Calculated properties

At the PBEsol level, rhombohedral CdB₂GeO₆ in #148 shows an incompressibility of 159 GPa.

At the rVV10 level, rhombohedral Cu₂TeBr₆ in #148 shows an incompressibility of 20 GPa.